| Compound | Space group | System | Method | Integrated spin density summed over all Al sites [electrons] | Integrated spin density summed over all Ca sites [electrons] | Integrated spin density summed over all N sites [electrons] | Integrated spin density summed over all Zn sites [electrons] |
|---|---|---|---|---|---|---|---|
| wurtzite AlN | P63mc | Ca on Al's site next to Zn on Al's site, charge -1, spin 1/2, about Cs symmetry | HSE06 | 0.00 | 0.04 | 0.94 | 0.01 |